DFT results

According to optB86b-vdW on r2SCAN geometries, vacancy-mediated migration of Ni in VN in #187 (N sublattice, paired with V_N, rich limits at the elemental references or the onset of spontaneous vacancy formation, other compounds not considered) (remark: the same calculation in r2SCAN missed its lab check; a lower path may be missing; diffusion in real samples may be far faster) has an activation energy of diffusion with equilibrium vacancies, V-rich of 3.41 eV and an activation energy of diffusion with equilibrium vacancies, N-rich of 6.15 eV.
At the rev-vdW-DF2 level, an ordered monolayer of the alcohol C8H18O (R-OH → RO* + H*, R = octyl, H* on a surface anion) on clean RuO<sub>2</sub>(110) surface (3.4 molecules/nm², 2 per cell) (remark: not checked against measurements; r2SCAN+rVV10's magnetism here may be an artefact) shows a work function of the surface without the monolayer of 5.68 eV.
According to r2SCAN on HSE06 geometries, Li on Ga's site next to Mn on Ga's site in wurtzite GaN in P63mc (charge +1, spin 1/2, about Cs symmetry, nucleus: Li with 3 N at 1.93 to 2.11 Å, part of the defect, 3.01 Å from the atom with the most spin) (remark: the ground state is unsure; may not be the lowest state of this charge; may be spin-contaminated) has a ⁷Li isotropic hyperfine coupling constant of 10.0 MHz, an axial component b of the ⁷Li hyperfine tensor (A∥ = A<sub>iso</sub> + 2b) of -2.38 MHz, a ⁷Li quadrupole coupling constant (QCC) of 0.34 MHz and an integrated spin magnetization in the atom's Voronoi volume of -0.015 electrons.
At the RPBE level, a Pt self-adatom on Pt(111) in the presence of 0.25 ML N (remark: not checked against measurements; the added element's arrangement is assumed) shows an adatom migration barrier for hopping in the most favorable direction of 0.279 eV.